Formula; Symmetry; Case; Theory; Remark; Result
ZrSi5N8; I-4; -1.5% biaxial strain in the (001) plane; LDA; doubtful; conduction-band effective mass 0.98 m₀
ordered Sn1.5Ge0.5SiN4; Pm; -2.4% (001) biaxial strain; PET-MAD-S 1.6 (machine-learned potential); -; "strain energy 9.428 meV atom⁻¹; avg. in-plane stress (+ = tension) -5.003 GPa"